Simulation summary

Ti5Ru6 [Immm, no. 71] | DFT-r2SCAN | theoretical band gap: 0.00 eV